Simulation summary

compound  case  method  remark  ⁸⁷Sr Fermi contact constant a [MHz]  b(⁸⁷Sr) (hyperfine convention A∥ = a + 2b) [MHz]
m-zirconium dioxide  defect pair of Zr-site Nb and Zr-site Sr, charge 0, spin 1/2, about C1 symmetry, nucleus: Sr with 7 O at 2.34 to 2.47 Å, part of the defect, 2.38 Å from the atom with the most spin  HSE06  this charge is never the stable one; the isotropic part lacks core polarization  -16.0  -5.05
hexagonal lanthana  defect pair of La-site Hf and La-site Sr, charge +1, spin 1/2, about C1 symmetry, nucleus: Sr with 6 O at 2.41 to 2.76 Å, part of the defect, 5.46 Å from the atom with the most spin  HSE06  a lower, rearranged state exists; the isotropic part lacks core polarization  0.13  -0.03